* the aqueous oxidation of the Si-Si bond of SiH2(SiH3)-SiH3 (a cluster model of silicon) by HO2⁻, 2 further explicit waters, etchant at 1 mol/L, multistep oxidation: ωB97M-V/C-PCM//B3LYP-D4 (remark: this method missed its lab check) ΔG of the reactant complex vs. separated reactants (25 °C) 27.7 kJ mol⁻¹, G_rel (intermediate, scissile bond intact, 25 °C, zero at separated reactants) 16.4 kJ mol⁻¹, TS2 free energy relative to the sum of the isolated reactants (Si-O forms as Si-Si and O-O break with H transfer, T = 25 °C) 46.5 kJ mol⁻¹, ΔGPC relative to isolated reactants (T = 25 °C) -499.6 kJ mol⁻¹
* polar orthorhombic (Pca21) Hf0.5Zr0.5O2 with Al on 6.25% of the cation sites and Ta on 6.25% of the cation sites, (001) film at 0% biaxial strain, one quasi-random Hf14Zr14Al2Ta2O64 cell, uniform polarization reversal with oxygen crossing the cation planes, through Pbcm: DFT-LDA (remark: the same calculation in r2SCAN+rVV10 missed its lab check; real films switch at far lower fields) homogeneous-switching coercive field from the path's steepest slope, forward 15.3 MV/cm, intrinsic switching field from the maximum slope of the energy path, backward 15.8 MV/cm
* oxidation of Ge(OH)3-SiH3 (cluster model of SiGe) at the Ge-Si bond by CH₃CO₃H in the presence of HF in water, microsolvated by 3 additional waters, 1 M etchant with its components preassociated, oxidation via a stepwise route: ωB97M-V/C-PCM//B3LYP-D4 (remark: this method missed its lab check; in ωB97M-V/SMD it lies below a neighboring minimum, so is no barrier from that side) free energy of the H-transfer transition state TS3 relative to the isolated reactants at 25 °C 47.4 kJ mol⁻¹, free energy of the sixth TS referenced to infinitely separated reactants (H transfer) at 25 °C -24.8 kJ mol⁻¹
* alpha-Al2O3 (space group R-3c), C on Al's site next to Ca on Al's site, in its lowest form at each charge: r2SCAN meta-GGA (remark: not checked against measurements) min eig(Pij), elastic dipole tensor, q = -2, EF − E_VBM = 0 (positive for expansion) 7.8 eV, intermediate principal value of the elastic dipole tensor (positive = expansive) for charge state -2, Fermi level at the VBM 28.5 eV, highest principal component of the elastic dipole tensor, P_max (charge state -2, Fermi level at the valence band maximum, positive for expansion of the host) 45.3 eV